| Compound | Symmetry | Case | Functional | Magnetic moment [μB per atom] |
|---|---|---|---|---|
| VTe2 | - | 2D sheet, lattice fixed to that of MoTe2 | PBEsol | 0.30 |
| Sc2V | P-6m2 | - | r2SCAN | 0.31 |